Crystal & Space group & Method & Remark & Mixing energy relative to Pt5Se4 and Pt5S4 in the P21/c structure [meV/atom] \\
\hline
Pt5Se2S2 & Pc & hybrid DFT (HSE06) & doubtful: it includes the strain energy of another functional's geometry & 5.921 \\